crystal; symmetry; system; theory; remark; result
In2O3 in the amorphous state; -; "In atom (neighbours O at 2.11, 2.15, 2.16, 2.17, 2.18 and 2.32 Å; nearest metal In at 2.95 Å; 2.38 Å from the defect) at interstitial H (charge +1; as a hydroxyl; nearest metals In at 2.4 Å, In at 2.7 Å, In at 2.7 Å, In at 2.8 Å and In at 2.8 Å)"; LAK on r2SCAN geometries; "such values missed their lab check, which had only other elements; a learned potential made the glass"; "¹¹⁵In C_Q -181 MHz; η (EFG) 0.84"
rutile tin dioxide; P42/mnm; Zn_Sn, net spin 2 μB at charge 0 and 1 μB at charge -1; HSE06 hybrid DFT; "the same atoms are lower as another defect; such values missed their lab check"; "reorganisation energy λ for q = 0, starting at the q = -1 equilibrium geometry 0.94 eV; Huang–Rhys S of the final charge state 0 after a vertical transition at the geometry of charge state -1 29; effective vibrational energy ħΩ of the charge 0 state along the 0/-1 configuration coordinate 26 meV; reorganisation energy λ for q = -1, starting at the q = 0 equilibrium geometry 1.30 eV; Huang–Rhys S of the final charge state -1 after a vertical transition at the geometry of charge state 0 38; effective vibrational energy ħΩ of the charge -1 state along the 0/-1 configuration coordinate 30 meV"
aqueous-phase [Al(C2H4NO2)(H2O)4]2+; -; "octahedral, singlet, ligand bound by 1 amine N and 1 carboxyl O; ligand, in any protonation state: glycinate"; B3LYP-D4/C-PCM with no outer waters; -; "bond length r(O-H) at the H bearing the most positive charge 0.973 Å; ZPE 454.6 kJ mol⁻¹; coordination number of aluminum 6"
HfZrO4; Pc; C on O's site next to F on O's site, polar orthorhombic phase, Hf and Zr in alternate (001) planes, charge -2, spin 1/2, on the O site with 1 Hf and 2 Zr at a mean 2.11 Å and the O site with 2 Hf and 2 Zr at a mean 2.19 Å, about C1 symmetry, nucleus: Hf with 7 O at 2.03 to 2.26 Å, 3.38 Å from the atom with the most spin; HSE06 hybrid DFT; "hardly checked against measurements for such a metal; the isotropic part lacks core polarization"; "isotropic component of the ¹⁷⁷Hf hyperfine tensor 29.7 MHz; dipolar ¹⁷⁷Hf hyperfine coupling constant T (A∥ = a_iso + 2T) -0.85 MHz"
copper; Fm-3m; random substitution of copper by cobalt, 2.9 per 100 lattice sites, begun with parallel moments; GGA-PBEsol; a cell was relaxed with other moments than it ended with; "typical spacing from one cobalt atom to the closest other cobalt atom 3.92 Å; typical d_NN(Co→Cu) 2.48 Å; typical spacing from one copper atom to the closest other copper atom 2.50 Å"
protonolysis reaction GeClF3(g) + HF(g) → GeF4(g) + HCl(g); -; -; ωB97X-D3(BJ); -; "ΔS‡ (298 K, 1 bar, singlet path, vs. separated reactants) -139.1 J/(mol K); ΔZPE‡ (singlet, relative to separated reactants) -2.4 kJ mol⁻¹"
O vacancy plus F close to the interface between Al2O3 and the (0001) face of GaN; -; 1.1 Å into the amorphous Al2O3 from interface 1, the Ga face, (0001), of GaN against Al2O3; r2SCAN meta-GGA; "one site in one model; includes a wider rearrangement of the stack; a lower structure may be missing; not checked against measurements"; "F binding energy E_b (free-atom reference, E_F at the GaN VBM, positive = bound) 4.73 eV; energy released on binding a free F atom with the Fermi level in the middle of the GaN band gap 5.91 eV"
zinc oxide; -; Cu_Zn, net spin 2 μB at charge +1 and 1 μB at charge 0; r2SCAN meta-GGA; such values missed their lab check; "effective vibrational energy ħΩ of the charge +1 state along the +1/0 configuration coordinate 26 meV; reorganisation energy λ for q = 0, starting at the q = +1 equilibrium geometry 0.43 eV; Huang–Rhys S of the final charge state 0 after a vertical transition at the geometry of charge state +1 10; effective vibrational energy ħΩ of the charge 0 state along the +1/0 configuration coordinate 31 meV; emission FWHM at 0 K for electron capture in charge state +1 0.35 eV"
a-Ga-Zn-O (cation ratio Ga:Zn = 5:1); -; "Ga atom (bonded to 4 O; 3.15 Å from the defect) at interstitial H (charge +1; as a hydroxyl; nearest metals Ga at 2.3 Å, Ga at 2.4 Å, Ga at 2.7 Å, Ga at 2.9 Å and Ga at 3.1 Å)"; r2SCAN meta-GGA; "such values missed their lab check; a learned potential made the glass"; "⁷¹Ga C_Q 17.4 MHz; η (EFG) 0.84"
(001)Si/Si4O5N2 structure; -; "interstitial H (charge +1; 1.3 Å into the Si from the interface; nearest its centre are H at 0.0 Å, Si at 1.6 Å and Si at 1.6 Å) in a stack"; PBEsol on HSE06 geometries; "atoms' shifts narrowly missed their lab check; one small model of the interface"; "defect-induced Si 2p BE shift in the initial-state approximation (one atom, 4.2 Å from the defect center) 0.32 eV; defect-induced O 1s BE shift in the initial-state approximation (one atom, 4.2 Å from the defect center) 0.37 eV"
gallium arsenide; -; (H_i–As_Ga) defect complex, charge -1, C3v symmetry, local vibrational mode: the highest of 2, mainly a stretch of As-H; RPBE at r2SCAN's lattice; -; harmonic frequency calculated in the 64-atom host supercell with one k-point 1741 cm^-1
extra Mo in BPSG doped at 3 B and 2 P per 14 Si; -; charge +1, mean over cells; HSE06 on r2SCAN geometries; "not checked against measurements; the glass is a bond-switching model; an electronic state is unsure"; barrier for 10 Å migration out of its deepest site 2.24 eV